First-principles data

With HSE06, we obtain for Mo3As2P (P-62c) an isotropic aggregate V_P of 6.895 km/s, a polycrystalline transverse sound velocity of 3.994 km/s and a θ_D^el of 532.7 K.
With PBEsol, we obtain for WIrCuAl3 (P2/m, monoclinic) an isotropic aggregate V_P of 4.879 km/s, a polycrystalline transverse sound velocity of 2.453 km/s and a θ_D^el of 318.5 K.